Computed values

| Compound | Symmetry | Functional | Average partial charge on strontium by Bader partitioning [e] | Average partial charge on magnesium by Bader partitioning [e] | Average partial charge on silver by Bader partitioning [e] | Average partial charge on gallium by Bader partitioning [e] |
|---|---|---|---|---|---|---|
| intermetallic SrMgAgGa2 | #44 | DFT-r2SCAN | 1.37 | 1.45 | -1.21 | -0.81 |